Calculated properties

HSEsol predicts that SnZn17Mg18Se18S18 (P3m1) has a net magnetic moment of 0.0 μB per atom.